Simulation summary

Calculations on an In atom (bonded to 6 O; 2.59 Å from the defect) at an O vacancy (charge +2; the missing O was bonded to 2 In, 1 Ga and 1 Zn; nearest metals Zn at 2.2 Å, In at 2.5 Å, In at 2.6 Å, Ga at 3.0 Å and Ga at 3.3 Å) in underdense amorphous InGaZnO₄ of density 5.53 g/cm³ with HSE06 on r2SCAN geometries (remark: such values missed their lab check, which had only other elements; a learned potential made the glass; includes a lasting rearrangement of the glass) yield a ¹¹⁵In nuclear quadrupole coupling constant (C_Q) of -268 MHz.